Relaxed structures from a DFT study of an O vacancy near the interface of amorphous HfO2 on monolayer WSe2

They can include metastable forms and reference structures, such as a clean host or a free molecule. Learned potentials proposed many of the starting structures, and made any amorphous part.

A periodic cell (H8Hf50O103Se32W16, charge +1, net moment 1 μB), relaxed in r2SCAN+rVV10:
209
Lattice="13.1978 0 0 0 11.4296 0 0 0 20.1295" pbc="T T T"
Se 6.984 3.492 1.539
Se 8.653 6.379 1.53
Se 2.022 0.63 1.624
Se 8.668 0.641 1.552
Se 11.96 0.642 1.592
Se 5.322 0.666 1.602
Se 0.394 3.493 1.587
Se 3.656 3.469 1.609
Se 10.33 3.489 1.553
Se 11.972 6.347 1.587
Se 2.028 6.365 1.613
Se 5.292 6.356 1.562
Se 0.396 9.216 1.597
Se 7.01 9.244 1.562
Se 10.323 9.23 1.571
Se 3.651 9.256 1.616
W 8.661 2.553 3.202
W 3.667 5.39 3.247
W 6.996 5.411 3.183
W 10.3 5.401 3.209
W 5.335 8.288 3.206
W 8.657 8.279 3.212
W 7.013 11.145 3.229
W 10.301 11.127 3.247
W 2.018 2.533 3.281
W 11.942 2.546 3.256
W 5.344 2.572 3.251
W 0.38 5.393 3.264
W 2.037 8.273 3.276
W 11.946 8.254 3.252
W 0.384 11.11 3.287
W 3.686 11.132 3.29
Se 5.349 6.369 4.835
Se 8.639 6.358 4.85
Se 11.928 0.649 4.935
Se 5.382 0.677 4.932
Se 8.651 0.668 4.9
Se 0.368 3.504 4.94
Se 3.67 3.496 4.919
Se 7.035 3.526 4.856
Se 10.278 3.514 4.891
Se 11.918 6.348 4.92
Se 2.019 6.353 4.911
Se 0.38 9.2 4.947
Se 3.714 9.209 4.928
Se 6.999 9.223 4.876
Se 10.288 9.214 4.91
Se 2.031 0.633 4.962
H 2.855 5.711 7.043
H 5.884 6.63 7.029
O 5.438 3.461 7.26
H 8.481 7.006 7.312
H 0.338 0.353 7.515
O 3.515 6.052 7.663
O 0.074 10.867 7.706
O 0.939 2.106 7.768
O 10.981 2.499 7.87
O 6.144 6.294 7.902
O 8.395 7.698 7.984
O 2.913 9.386 8.049
Hf 5.941 1.766 8.113
O 4.034 0.999 8.247
O 13.122 5.049 8.523
O 1.029 7.72 8.497
Hf 12.707 3.172 8.646
O 7.926 1.477 8.738
Hf 4.945 4.729 8.71
O 11.901 8.674 8.893
O 6.033 11.144 8.865
O 10.682 6.382 9.023
Hf 2.997 7.574 8.999
Hf 2.404 1.904 9.056
Hf 0.624 9.688 9.121
O 3.152 3.804 9.207
Hf 4.083 10.475 9.219
Hf 9.997 8.236 9.292
O 5.061 8.558 9.273
Hf 9.965 2.071 9.424
Hf 12.742 6.731 9.531
Hf 6.815 7.498 9.46
O 8.785 3.807 9.619
O 5.689 2.945 9.71
O 2.091 11.372 9.662
O 8.106 9.202 9.808
Hf 7.736 11.188 9.918
O 9.771 11.388 9.95
O 6.47 5.44 10.205
O 4.082 6.146 10.165
O 11.784 1.362 10.326
O 0.856 2.932 10.26
O 11.3 3.664 10.368
O 2.339 9.042 10.486
Hf 9.943 5.22 10.625
O 1.597 6.297 10.58
O 8.794 7.036 10.736
Hf 7.219 3.481 10.938
O 13.132 10.665 10.918
Hf 2.269 4.461 10.982
O 3.118 1.832 11.105
O 13.128 8.119 11.13
O 10.465 9.01 11.196
O 4.319 10.749 11.318
O 11.608 6.125 11.377
Hf 11.227 11.104 11.438
O 6.376 7.841 11.564
O 7.104 10.47 11.719
Hf 1.81 11.233 11.73
Hf 12.64 2.688 11.853
Hf 5.178 6.084 11.883
O 6.493 1.756 11.993
Hf 1.736 7.844 12.043
O 8.801 4.38 12.102
Hf 8.457 8.725 12.089
O 3.697 4.715 12.345
Hf 4.502 1.295 12.387
O 0.836 4.298 12.39
O 3.812 7.822 12.432
O 6.243 4.384 12.542
Hf 11.717 7.698 12.644
Hf 5.261 9.362 12.605
O 0.806 1.326 12.686
O 11.293 1.244 12.791
O 9.367 10.656 12.943
O 1.46 9.652 13.025
Hf 7.685 0.448 13.226
O 3.042 0.236 13.341
O 11.803 3.725 13.407
O 9.765 8.06 13.517
O 11.915 9.643 13.503
O 0.465 7.211 13.555
O 5.635 11.334 13.625
O 8.548 2.229 13.726
O 7.114 8.916 13.715
O 3.816 2.526 13.923
Hf 7.848 4.226 13.919
O 5.203 6.322 14.033
O 7.98 6.226 14.098
O 11.478 6.231 14.148
Hf 0.079 5.117 14.192
Hf 10.529 2.413 14.281
Hf 4.3 4.41 14.439
Hf 1.983 1.627 14.456
O 2.633 5.61 14.584
O 4.725 9.028 14.618
Hf 0.451 9.608 14.808
Hf 10.28 10.031 14.829
O 0.762 3.203 14.86
O 6.253 3.889 15.085
O 9.588 4.233 15.116
Hf 6.622 7.523 15.112
Hf 9.773 6.481 15.17
O 7.695 11.29 15.173
O 10.18 0.66 15.313
Hf 3.411 7.315 15.265
O 1.341 11.32 15.377
Hf 5.603 10.721 15.581
O 1.871 8.555 15.754
O 12.055 10.379 15.873
O 10.238 8.322 15.958
O 11.513 2.579 16.1
O 13.104 5.211 16.221
O 7.959 6.855 16.446
O 5.129 7.066 16.377
O 2.357 2.091 16.467
O 4.233 4.026 16.531
O 6.611 9.303 16.603
O 6.062 1.115 16.657
O 4.007 11.049 16.827
O 8.141 2.805 16.874
Hf 0.233 3.227 16.905
Hf 8.345 0.728 16.971
Hf 11.434 0.526 17.127
Hf 6.211 3.383 17.075
O 10.191 5.776 17.081
O 2.871 6.621 17.073
O 9.712 10.541 17.106
O 12.704 7.948 17.158
Hf 10.086 3.681 17.285
Hf 1.97 0.152 17.404
O 0.118 1.173 17.559
Hf 1.56 7.986 17.866
Hf 10.814 8.789 17.877
O 9.994 1.625 18
O 6.456 5.131 18.026
Hf 3.219 3.129 18.09
Hf 12.323 6.059 18.085
O 11.878 4.011 18.211
Hf 4.697 6.47 18.218
Hf 8.173 6.415 18.339
O 1.383 9.954 18.299
Hf 5.082 0.506 18.44
O 1.412 3.749 18.377
O 7.336 11.426 18.541
O 8.811 8.375 18.602
Hf 7.015 9.386 18.578
O 11.804 10.463 18.647
O 5.229 2.586 18.661
O 3.116 1.133 18.787
H 12.76 10.341 18.828
O 8.989 4.535 18.929
O 6.417 7.454 18.911
O 3.554 8.062 18.923
O 0.799 6.565 18.989
O 3.595 4.982 19.142
O 11.051 7.225 19.062
H 4.027 8.894 19.179
O 5.222 10.099 19.184
H 2.675 5.3 19.261
H 8.466 3.962 19.506

A periodic cell (H8Hf50O103Se32W16, charge +1, net moment 1 μB), relaxed in r2SCAN+rVV10:
209
Lattice="13.1978 0 0 0 11.4296 0 0 0 20.1295" pbc="T T T"
Se 6.921 3.481 1.539
Se 10.256 3.483 1.548
Se 8.573 6.378 1.52
Se 1.965 0.624 1.617
Se 8.591 0.646 1.553
Se 11.892 0.641 1.576
Se 5.272 0.676 1.583
Se 0.33 3.489 1.574
Se 3.6 3.462 1.613
Se 11.898 6.347 1.563
Se 1.975 6.358 1.606
Se 5.232 6.354 1.565
Se 0.336 9.213 1.587
Se 10.259 9.234 1.559
Se 3.583 9.257 1.617
Se 6.94 9.255 1.575
W 8.594 2.547 3.211
W 11.877 2.542 3.243
W 0.315 5.393 3.243
W 3.61 5.388 3.247
W 6.934 5.404 3.18
W 10.226 5.403 3.195
W 5.262 8.287 3.208
W 8.6 8.281 3.204
W 11.881 8.254 3.237
W 10.233 11.13 3.233
W 6.937 11.168 3.245
W 1.95 2.529 3.272
W 5.288 2.552 3.262
W 1.969 8.265 3.269
W 0.314 11.107 3.271
W 3.647 11.139 3.274
Se 5.293 6.367 4.836
Se 8.574 6.361 4.846
Se 1.973 0.625 4.943
Se 11.863 0.648 4.924
Se 8.581 0.673 4.921
Se 0.3 3.504 4.924
Se 3.599 3.489 4.914
Se 6.976 3.507 4.878
Se 10.221 3.518 4.883
Se 1.951 6.347 4.903
Se 11.85 6.347 4.898
Se 0.312 9.199 4.931
Se 3.644 9.213 4.923
Se 6.935 9.221 4.874
Se 10.227 9.217 4.901
Se 5.338 0.691 4.981
H 2.894 5.856 6.94
H 5.907 6.695 7.021
O 5.38 3.529 7.241
H 8.463 7.127 7.286
H 0.376 0.396 7.461
O 3.494 6.124 7.655
O 0.091 10.929 7.699
O 0.987 2.154 7.757
O 11.014 2.472 7.893
O 6.15 6.362 7.902
Hf 5.928 1.818 8.039
O 8.387 7.793 7.988
O 2.924 9.432 8.045
O 4.052 1.031 8.203
O 1.029 7.78 8.492
O 13.115 5.061 8.594
Hf 12.752 3.169 8.653
Hf 4.913 4.797 8.675
O 6.077 11.201 8.808
O 11.892 8.774 8.901
Hf 2.456 1.958 9.036
O 10.695 6.463 9.015
Hf 3.004 7.625 8.993
O 7.802 1.742 9.144
Hf 0.644 9.753 9.107
O 3.106 3.882 9.193
Hf 4.112 10.516 9.193
Hf 9.99 8.311 9.283
O 5.077 8.622 9.266
Hf 10.027 2.166 9.473
O 8.875 3.941 9.512
Hf 12.748 6.794 9.518
Hf 6.817 7.572 9.455
O 2.129 11.418 9.637
O 5.567 3.035 9.689
O 8.097 9.32 9.841
Hf 7.549 11.312 10.126
O 6.509 5.454 10.175
O 4.124 6.208 10.157
O 9.569 0.234 10.327
O 11.826 1.359 10.29
O 0.887 2.933 10.274
O 11.292 3.664 10.416
O 2.371 9.1 10.484
Hf 9.96 5.289 10.613
O 1.632 6.358 10.558
Hf 7.239 3.474 10.696
O 8.801 7.082 10.718
O 13.178 10.709 10.918
Hf 2.263 4.516 10.972
O 3.201 1.816 11.083
O 13.151 8.152 11.126
O 10.458 9.072 11.185
O 4.438 10.756 11.298
O 11.641 6.153 11.351
Hf 11.263 11.112 11.471
O 6.756 1.44 11.635
O 6.389 7.814 11.573
Hf 1.865 11.288 11.697
Hf 12.678 2.696 11.868
Hf 5.222 6.025 11.863
O 7.121 10.352 11.87
O 8.78 4.343 12.001
Hf 1.781 7.885 12.027
Hf 8.473 8.69 12.108
Hf 4.613 1.305 12.339
O 3.684 4.75 12.341
O 6.208 4.157 12.423
O 0.833 4.342 12.38
O 3.838 7.805 12.432
Hf 11.779 7.698 12.644
Hf 5.274 9.321 12.649
O 0.862 1.354 12.698
O 11.317 1.241 12.77
O 1.54 9.702 12.994
O 9.381 10.59 13.028
O 3.136 0.275 13.28
Hf 7.74 0.326 13.363
O 11.871 3.681 13.458
O 9.817 7.993 13.491
O 11.948 9.664 13.46
O 8.54 2.147 13.619
O 0.516 7.279 13.559
O 5.676 11.384 13.683
Hf 7.822 4.152 13.812
O 7.108 8.821 13.792
O 3.897 2.536 13.887
O 5.267 6.262 14.003
O 7.989 6.146 14.112
O 11.569 6.197 14.117
Hf 0.183 5.124 14.237
Hf 10.541 2.395 14.275
Hf 2.07 1.633 14.455
Hf 4.311 4.417 14.458
O 2.612 5.624 14.579
O 4.66 9.046 14.636
Hf 0.517 9.64 14.745
O 0.854 3.214 14.871
Hf 10.334 9.986 14.856
O 9.531 4.12 15.008
O 6.275 3.852 15.061
Hf 9.837 6.398 15.114
Hf 6.694 7.43 15.195
O 10.21 0.626 15.28
Hf 3.382 7.322 15.294
O 7.709 11.201 15.271
O 1.432 11.316 15.354
Hf 5.59 10.677 15.633
O 1.788 8.504 15.788
O 12.128 10.352 15.842
O 10.284 8.254 15.952
O 11.549 2.539 16.078
O 13.194 5.203 16.279
O 5.127 6.992 16.36
O 2.422 2.066 16.465
O 4.257 4.052 16.535
O 8.11 6.808 16.522
O 6.074 1.08 16.686
O 6.554 9.233 16.665
O 10.512 5.542 16.791
O 8.162 2.747 16.906
Hf 0.265 3.197 16.921
O 4.012 11.024 16.857
Hf 8.352 0.676 17.044
O 9.763 10.487 17.044
Hf 11.477 0.479 17.105
Hf 6.246 3.399 17.076
O 2.862 6.612 17.086
Hf 10.114 3.603 17.265
Hf 2 0.115 17.418
O 12.6 7.925 17.381
O 0.154 1.132 17.532
Hf 1.517 7.921 17.926
Hf 10.723 8.759 17.894
O 10.03 1.542 17.998
O 6.494 5.121 18.032
Hf 3.243 3.116 18.094
Hf 12.243 5.966 18.086
O 11.905 3.905 18.239
Hf 4.725 6.418 18.23
O 1.402 9.911 18.299
O 1.428 3.687 18.403
Hf 5.088 0.527 18.48
Hf 8.285 6.511 18.474
O 11.793 10.416 18.631
O 7.329 11.392 18.588
O 5.246 2.603 18.652
O 8.749 8.542 18.681
Hf 6.893 9.369 18.669
O 3.124 1.13 18.797
O 10.563 6.935 18.822
H 12.745 10.275 18.817
O 9.052 4.557 18.853
O 3.543 7.998 18.938
O 0.739 6.482 19.014
O 6.432 7.411 18.96
O 3.598 4.965 19.145
H 3.953 8.837 19.248
O 5.132 10.124 19.231
H 2.682 5.28 19.298
H 8.492 3.988 19.402

A periodic cell (H8Hf50O103Se32W16), relaxed in r2SCAN+rVV10:
209
Lattice="13.1978 0 0 0 11.4296 0 0 0 20.1295" pbc="T T T"
Se 6.967 3.505 1.531
Se 10.314 3.502 1.548
Se 8.638 6.398 1.527
Se 2.007 0.644 1.617
Se 5.309 0.676 1.6
Se 8.652 0.654 1.552
Se 11.942 0.658 1.593
Se 0.374 3.506 1.578
Se 3.64 3.479 1.6
Se 2.01 6.382 1.593
Se 5.28 6.377 1.553
Se 11.948 6.37 1.569
Se 0.377 9.234 1.591
Se 10.304 9.247 1.569
Se 3.639 9.276 1.609
Se 6.999 9.262 1.561
W 5.328 2.586 3.245
W 8.643 2.569 3.197
W 0.361 5.413 3.246
W 3.649 5.406 3.231
W 6.98 5.426 3.174
W 10.285 5.418 3.201
W 5.321 8.307 3.203
W 8.641 8.295 3.214
W 11.928 8.269 3.245
W 10.285 11.142 3.248
W 6.998 11.158 3.232
W 2.001 2.549 3.273
W 11.925 2.562 3.253
W 2.021 8.287 3.265
W 0.369 11.126 3.284
W 3.669 11.148 3.287
Se 5.328 6.381 4.823
Se 8.623 6.37 4.844
Se 5.364 0.693 4.929
Se 8.637 0.685 4.901
Se 11.914 0.665 4.937
Se 0.353 3.526 4.93
Se 3.652 3.515 4.908
Se 7.016 3.544 4.851
Se 10.26 3.533 4.885
Se 2.003 6.367 4.897
Se 11.904 6.363 4.91
Se 0.365 9.213 4.939
Se 3.693 9.222 4.927
Se 6.982 9.236 4.88
Se 10.274 9.228 4.912
Se 2.015 0.651 4.957
H 5.833 6.624 7.031
O 5.393 3.419 7.228
H 2.719 5.744 7.188
H 8.482 6.919 7.354
H 0.355 0.372 7.532
O 0.926 2.095 7.747
O 3.47 6.118 7.67
O 0.126 10.875 7.719
O 10.959 2.576 7.793
O 6.093 6.267 7.895
O 8.368 7.632 7.996
Hf 5.931 1.726 8.1
O 2.81 9.415 8.194
O 4.002 0.979 8.284
O 13.114 5.062 8.498
O 7.939 1.424 8.59
Hf 12.678 3.196 8.594
O 1.02 7.699 8.554
Hf 4.888 4.696 8.67
O 6.048 11.119 8.823
O 11.926 8.634 8.913
O 10.677 6.4 9.032
Hf 2.36 1.894 9.076
O 3.063 3.837 9.092
Hf 2.968 7.558 9.102
Hf 0.586 9.669 9.137
Hf 9.88 2.088 9.316
Hf 9.961 8.316 9.281
O 5.006 8.538 9.308
Hf 4.099 10.493 9.256
Hf 6.788 7.455 9.468
O 8.725 3.779 9.619
Hf 12.711 6.716 9.566
O 5.69 2.938 9.666
O 8.022 9.118 9.819
Hf 7.842 11.142 9.818
O 2.088 0.002 9.857
O 11.576 1.277 10.224
O 0.783 2.854 10.229
O 6.447 5.415 10.212
O 4.098 6.105 10.168
O 11.287 3.638 10.316
Hf 9.933 5.221 10.591
O 1.639 6.253 10.611
O 2.219 9.072 10.63
O 8.762 6.997 10.723
Hf 7.156 3.546 10.944
O 12.935 10.613 10.943
Hf 2.299 4.34 11.004
O 8.897 0.956 11.087
O 3.219 2.209 11.098
O 13.098 8.037 11.205
O 10.42 8.992 11.203
O 4.434 10.786 11.281
Hf 10.965 11.128 11.346
O 11.567 6.057 11.416
O 6.37 7.806 11.581
O 7.14 10.417 11.678
Hf 12.574 2.622 11.803
Hf 1.561 11.003 11.835
Hf 5.145 6.098 11.907
O 6.457 1.816 11.987
O 8.766 4.364 12.081
Hf 1.717 7.744 12.121
Hf 8.438 8.659 12.076
Hf 4.455 1.282 12.312
O 0.821 4.2 12.358
O 3.667 4.747 12.388
O 3.818 7.819 12.432
O 6.207 4.411 12.576
Hf 5.303 9.381 12.58
O 0.739 1.27 12.678
Hf 11.704 7.637 12.697
O 11.255 1.237 12.77
O 9.417 10.582 12.981
Hf 7.74 0.467 13.06
O 2.971 0.187 13.222
O 1.332 9.492 13.184
O 11.77 3.7 13.35
O 9.735 7.951 13.492
O 0.463 7.03 13.573
O 5.666 11.344 13.574
O 8.576 2.227 13.743
O 7.14 8.91 13.707
O 11.902 9.439 13.758
O 3.785 2.454 13.926
Hf 7.857 4.196 13.917
Hf 0.043 5.027 14.138
O 7.954 6.194 14.104
O 5.203 6.318 14.077
O 11.463 6.172 14.19
Hf 10.537 2.392 14.277
Hf 1.94 1.54 14.422
Hf 4.313 4.345 14.413
O 2.693 5.56 14.638
O 4.79 9.026 14.604
O 0.731 3.117 14.828
Hf 10.228 10.038 14.862
O 6.266 3.851 15.075
O 9.598 4.24 15.125
Hf 6.637 7.524 15.095
Hf 0.348 9.423 15.082
O 7.754 11.316 15.084
Hf 9.747 6.471 15.158
Hf 3.493 7.265 15.28
O 10.216 0.67 15.356
O 1.281 11.254 15.408
Hf 5.675 10.737 15.514
O 2.046 8.563 15.792
O 10.183 8.322 15.957
O 11.533 2.6 16.117
O 11.967 10.35 16.051
O 13.172 5.176 16.165
O 7.963 6.84 16.444
O 5.195 7.122 16.426
O 2.336 2.079 16.451
O 4.263 3.975 16.517
O 6.118 1.126 16.61
O 6.701 9.34 16.569
O 4.054 11.072 16.774
Hf 8.342 0.765 16.908
O 8.167 2.845 16.862
Hf 0.281 3.209 16.889
O 12.874 8.023 16.87
Hf 6.234 3.389 17.07
O 10.217 5.808 17.094
O 2.962 6.574 17.108
Hf 11.433 0.582 17.182
O 9.643 10.572 17.157
Hf 10.121 3.71 17.282
Hf 1.993 0.146 17.38
O 0.13 1.183 17.596
Hf 10.846 8.882 17.813
Hf 12.389 6.101 17.919
Hf 1.694 8 17.854
O 9.986 1.674 18.022
O 6.474 5.134 18.043
Hf 3.252 3.107 18.071
O 11.93 4.081 18.186
Hf 4.76 6.477 18.247
Hf 8.196 6.423 18.328
O 1.415 9.957 18.291
Hf 5.122 0.487 18.388
O 1.458 3.761 18.36
O 7.344 0.04 18.516
Hf 7.114 9.421 18.525
O 5.267 2.561 18.646
O 8.893 8.36 18.604
O 11.765 10.534 18.731
O 3.154 1.117 18.767
O 9.02 4.557 18.936
O 0.812 6.607 18.899
O 6.486 7.491 18.909
O 3.619 8.083 18.946
H 12.71 10.418 18.944
O 11.268 7.37 18.953
O 3.665 4.952 19.145
O 5.289 10.081 19.14
H 2.741 5.262 19.243
H 4.126 8.916 19.157
H 8.492 3.972 19.496

A periodic cell (H8Hf50O103Se32W16, charge +2), relaxed in r2SCAN+rVV10:
209
Lattice="13.1978 0 0 0 11.4296 0 0 0 20.1295" pbc="T T T"
Se 6.964 3.48 1.545
Se 8.629 6.364 1.537
Se 2 0.617 1.627
Se 8.646 0.628 1.557
Se 11.937 0.629 1.594
Se 5.3 0.655 1.605
Se 0.372 3.48 1.59
Se 3.634 3.456 1.614
Se 10.309 3.477 1.559
Se 5.273 6.34 1.571
Se 11.948 6.334 1.592
Se 2.009 6.351 1.622
Se 0.374 9.203 1.602
Se 3.629 9.24 1.622
Se 6.987 9.228 1.57
Se 10.301 9.216 1.576
W 8.64 2.538 3.207
W 6.976 5.398 3.193
W 10.277 5.39 3.216
W 5.312 8.272 3.213
W 8.635 8.263 3.218
W 6.99 11.133 3.234
W 1.995 2.519 3.285
W 11.92 2.533 3.258
W 5.322 2.558 3.255
W 0.356 5.378 3.267
W 3.649 5.375 3.254
W 11.925 8.241 3.257
W 2.015 8.261 3.283
W 0.362 11.097 3.29
W 3.664 11.119 3.293
W 10.279 11.114 3.251
Se 5.328 6.354 4.844
Se 11.905 0.637 4.937
Se 5.359 0.664 4.936
Se 8.628 0.654 4.906
Se 0.344 3.491 4.942
Se 3.647 3.479 4.924
Se 7.017 3.508 4.859
Se 10.258 3.5 4.896
Se 1.994 6.338 4.911
Se 8.617 6.347 4.861
Se 11.896 6.335 4.924
Se 3.692 9.196 4.933
Se 6.976 9.21 4.88
Se 10.267 9.201 4.914
Se 2.009 0.619 4.964
Se 0.357 9.19 4.952
H 2.837 5.85 6.983
H 5.86 6.728 7.036
O 5.438 3.545 7.263
H 8.449 7.09 7.321
H 0.319 0.411 7.497
O 3.465 6.136 7.665
O 0.044 10.935 7.715
O 0.938 2.161 7.765
O 10.989 2.467 7.912
O 6.104 6.389 7.914
O 8.366 7.778 7.999
O 2.909 9.436 8.046
Hf 5.873 1.857 8.141
O 4.012 1.057 8.231
O 0.995 7.798 8.512
O 13.102 5.093 8.582
Hf 12.719 3.21 8.656
Hf 4.873 4.819 8.684
O 6.046 11.213 8.8
O 11.857 8.773 8.919
O 10.67 6.46 9.041
Hf 2.966 7.643 9.012
O 7.764 1.752 9.13
Hf 2.395 1.963 9.057
Hf 0.59 9.765 9.132
O 3.072 3.887 9.188
Hf 4.078 10.528 9.197
Hf 9.959 8.308 9.303
O 5.051 8.641 9.29
Hf 10.006 2.176 9.496
O 8.847 3.946 9.533
Hf 12.72 6.805 9.543
Hf 6.786 7.589 9.465
O 2.084 11.421 9.648
O 5.501 3.022 9.734
O 8.067 9.325 9.83
Hf 7.526 11.312 10.124
O 6.466 5.441 10.168
O 4.093 6.218 10.158
O 0.843 2.945 10.275
O 9.53 0.248 10.351
O 11.771 1.368 10.354
O 11.281 3.686 10.404
O 2.332 9.112 10.499
Hf 9.939 5.297 10.638
O 1.6 6.368 10.576
Hf 7.217 3.499 10.722
O 8.768 7.083 10.738
O 13.128 10.717 10.94
Hf 2.227 4.521 10.979
O 3.152 1.826 11.095
O 13.11 8.161 11.151
O 10.42 9.077 11.206
O 4.415 10.777 11.294
O 11.608 6.16 11.387
Hf 11.216 11.12 11.526
O 6.744 1.466 11.643
O 6.357 7.819 11.576
Hf 1.82 11.287 11.712
Hf 12.641 2.7 11.888
Hf 5.185 6.031 11.867
O 7.102 10.371 11.862
O 8.765 4.301 12.012
Hf 1.736 7.897 12.05
Hf 8.447 8.699 12.124
Hf 4.575 1.313 12.341
O 3.661 4.74 12.334
O 6.2 4.189 12.435
O 0.799 4.343 12.384
O 3.8 7.819 12.438
Hf 5.247 9.339 12.632
O 0.829 1.363 12.704
Hf 11.732 7.713 12.681
O 11.295 1.25 12.834
O 1.485 9.709 13.018
O 9.365 10.622 13.042
O 3.104 0.275 13.284
Hf 7.717 0.349 13.364
O 11.822 3.706 13.462
O 9.775 8.027 13.53
O 11.907 9.675 13.491
O 0.472 7.279 13.583
O 8.517 2.17 13.679
O 5.653 11.4 13.679
Hf 7.807 4.177 13.833
O 7.086 8.868 13.771
O 3.863 2.537 13.892
O 5.222 6.262 13.989
O 7.968 6.174 14.055
Hf 0.118 5.132 14.232
O 11.505 6.219 14.159
Hf 10.511 2.417 14.32
Hf 2.033 1.638 14.458
Hf 4.273 4.414 14.463
O 2.583 5.619 14.575
O 4.671 9.036 14.624
Hf 0.471 9.641 14.782
O 0.813 3.217 14.873
Hf 10.288 10.008 14.899
O 6.246 3.856 15.054
O 9.537 4.19 15.057
Hf 6.618 7.456 15.128
Hf 9.771 6.428 15.157
O 10.156 0.654 15.345
Hf 3.356 7.324 15.273
O 7.694 11.204 15.27
O 1.389 11.331 15.363
Hf 5.577 10.683 15.625
O 1.828 8.56 15.78
O 12.085 10.386 15.868
O 10.259 8.272 15.981
O 11.509 2.567 16.119
O 13.104 5.2 16.254
O 5.089 7 16.339
O 7.982 6.818 16.434
O 2.394 2.076 16.469
O 4.231 4.04 16.537
O 6.546 9.239 16.642
O 6.062 1.087 16.687
O 8.149 2.765 16.892
Hf 0.236 3.212 16.917
O 4.001 11.027 16.86
Hf 8.352 0.695 17.038
O 10.21 5.693 17.034
Hf 6.217 3.36 17.057
O 2.832 6.614 17.07
O 9.741 10.502 17.11
Hf 11.446 0.5 17.156
O 12.67 7.924 17.25
Hf 10.085 3.642 17.325
Hf 1.978 0.136 17.416
O 0.13 1.156 17.554
Hf 1.531 7.968 17.902
Hf 10.79 8.746 17.915
O 10.003 1.583 18.044
O 6.468 5.109 17.995
Hf 3.224 3.117 18.102
Hf 12.305 6.018 18.126
O 11.879 3.967 18.24
Hf 4.684 6.433 18.203
Hf 8.181 6.399 18.35
O 1.382 9.943 18.315
O 1.411 3.725 18.386
Hf 5.08 0.5 18.477
O 8.772 8.373 18.601
Hf 6.959 9.344 18.618
O 7.332 11.38 18.579
O 5.232 2.587 18.656
O 11.81 10.425 18.657
O 3.115 1.127 18.802
H 12.767 10.3 18.835
O 8.985 4.518 18.941
O 6.401 7.401 18.916
O 3.551 8.028 18.915
O 0.781 6.537 19.027
O 10.927 7.117 19.047
O 3.586 4.97 19.15
H 4.008 8.859 19.197
O 5.184 10.088 19.212
H 2.669 5.288 19.292
H 8.463 3.958 19.534
